PBEsol predicts that the (100) surface of TiSiO4 (space group Cmmm) (9.4 Å film) has a surface energy γ of 0.9 J/m2.
PBE gives a (110)-oriented zircon-type ZrSiO4 surface (d_slab = 7.0 Å) (remark: doubtful: it includes the strain energy of another functional's geometry) a surface energy γ of 1.1 J/m2.
MACE-MPA-0 (machine-learned potential) predicts that a (001)-oriented rutile vanadium dioxide surface (d_slab = 7.0 Å) has a surface energy γ of 1.4 J/m2.
r²SCAN predicts that the (010) surface of WSiGe (space group Cmmm) (11.9 Å film) (remark: doubtful: it includes the strain energy of another functional's geometry) has a surface energy γ of 1.9 J/m2.
PET-OMat-S (machine-learned potential) gives the (100) surface of ZrTaIr2Si2 (space group Pmn21) (7.7 Å film) a surface energy γ of 2.5 J/m2.
PBEsol predicts that a (010)-oriented lutetium(III) selenide surface (space group Immm, #71) (d_slab = 5.5 Å) has a surface energy γ of 0.4 J/m2.
PBEsol gives a (001)-oriented SnTi2GeO8 surface (space group Immm, #71) (d_slab = 9.8 Å) a surface energy γ of 0.8 J/m2.
PBE+D3(BJ) predicts that the (010) surface plane of magnesium cadmium zinc oxide (MgCdZn2O4) (space group Cm, #8) (d_slab = 5.0 Å) (remark: doubtful: it includes the strain energy of another functional's geometry) has a surface energy γ of 1.2 J/m2.
LDA gives the (010) surface plane of lithium strontium antimonide (LiSrSb) (space group Pnma, #62) (d_slab = 9.5 Å) a surface energy γ of 0.8 J/m2.
WC gives a (11-20)-oriented In2NP surface (space group P3m1, #156) (d_slab = 9.5 Å) (remark: doubtful: it includes the strain energy of another functional's geometry) a surface energy γ of 0.4 J/m2.
PBEsol predicts that a (100)-oriented AlGa4P2As3 surface (space group I-4m2, #119) (d_slab = 3.9 Å) has a surface energy γ of 0.6 J/m2.
PBEsol gives a (001)-oriented tetragonal palladium(II) fluoride surface (d_slab = 6.9 Å) a surface energy γ of 0.6 J/m2.
PBE predicts that the (110) surface of ScVAl2 (space group Pmmm) (4.6 Å film) (remark: doubtful: it includes the strain energy of another functional's geometry) has a surface energy γ of 1.3 J/m2.
LDA gives a (11-20)-oriented sodium ferrite surface (space group R-3m, #166) (d_slab = 7.1 Å) a surface energy γ of 1.5 J/m2.
MACE-MPA-0 (machine-learned potential) predicts that a (110)-oriented ordered Zr0.5Ti0.5C surface (space group P4/mmm, #123) (d_slab = 9.1 Å) has a surface energy γ of 2.0 J/m2.
PBE predicts that the (0001) surface of EuCd2As2 (space group P-3m1) (21.8 Å film) has a surface energy γ of 0.4 J/m2.
SevenNet-0 (machine-learned potential) predicts that the (010) surface plane of hafnium titanium niobium nitride (Hf2Ti2NbN5) (space group Imm2, #44) (d_slab = 6.6 Å) has a surface energy γ of 1.3 J/m2.
MS2 predicts that the (11-20) surface of NbS (space group P-6m2) (8.2 Å film) (remark: doubtful: it includes the strain energy of another functional's geometry) has a surface energy γ of 1.4 J/m2.
r²SCAN predicts that the (11-20) surface plane of gallium aluminum arsenide (Ga2AlAs3) (space group P3m1, #156) (d_slab = 4.1 Å) (remark: doubtful: it includes the strain energy of another functional's geometry) has a surface energy γ of 0.6 J/m2.
PET-MAD-S 1.6 (machine-learned potential) predicts that a (11-20)-oriented WC-type tantalum nitride surface (d_slab = 10.2 Å) has a surface energy γ of 3.3 J/m2.
LDA predicts that the (100) surface plane of Ti-Mo compound Ti2Mo3 (space group C2/m, #12) (d_slab = 12.7 Å) (remark: doubtful: it includes the strain energy of another functional's geometry) has a surface energy γ of 2.6 J/m2.
PBE predicts that the (100) surface plane of zirconium titanium cobalt silicide (ZrTiCoSi2) (space group I-4m2, #119) (d_slab = 3.8 Å) has a surface energy γ of 1.7 J/m2.
PET-OMat-S+D3(BJ) (machine-learned potential) predicts that the (11-20) surface of In5P4Sb (space group R3m) (8.5 Å film) has a surface energy γ of 0.7 J/m2.
PET-OMat-S (machine-learned potential) gives a (100)-oriented famatinite-type Cu3SbSe4 surface (d_slab = 8.4 Å) a surface energy γ of 0.5 J/m2.
LDA gives the (10-10) surface plane of tantalum molybdenum nitride (TaMoN2) (space group P-3m1, #164) (d_slab = 4.9 Å) a surface energy γ of 2.4 J/m2.
SevenNet-l3i5 (machine-learned potential) gives a (100)-oriented lanthanum aluminate surface (space group I4/mcm, #140) (d_slab = 5.4 Å) a surface energy γ of 1.1 J/m2.
LDA gives the (11-20) surface plane of beryllium cadmium mercury selenide (BeCdHgSe3) (space group P3m1, #156) (d_slab = 8.1 Å) (remark: doubtful: it includes the strain energy of another functional's geometry) a surface energy γ of 0.3 J/m2.
MACE-MPA-0 (machine-learned potential) gives a (001)-oriented C54 titanium disilicide surface (space group Fddd, #70) (d_slab = 6.4 Å) a surface energy γ of 1.7 J/m2.
PBE predicts that the (110) surface of NbCoPb (space group F-43m) (4.2 Å film) (remark: doubtful: it includes the strain energy of another functional's geometry) has a surface energy γ of 1.4 J/m2.
PBE gives the (0001) surface plane of Ti-Pb compound Ti3Pb (space group P63/mmc, #194) (d_slab = 4.7 Å) (remark: doubtful: it includes the strain energy of another functional's geometry) a surface energy γ of 1.2 J/m2.
LDA predicts that the (100) surface of ZrO2 (space group Pca21) (7.9 Å film) (remark: doubtful: it includes the strain energy of another functional's geometry) has a surface energy γ of 1.7 J/m2. Experimentally, ZrO2 (monoclinic, P21/c) has a mean surface energy of 2.9 J/m² (surface enthalpy, hydrated surface, averaged over facets, calorimetry on nanoparticles).
PET-OMAD-S (machine-learned potential) gives a (100)-oriented orthorhombic zinc germanium nitride surface (d_slab = 10.9 Å) a surface energy γ of 1.7 J/m2.